Calculated properties

Crystal  Symmetry  System  Method  Mean binding energy of H in the voids [eV]  Swelling on filling with H [%]  H atoms taken up per formula unit  Energy above rivals once filled with H [meV per atom]
LaGaGe  I41md  element: H  r²SCAN  -0.03  1.5  0.5  37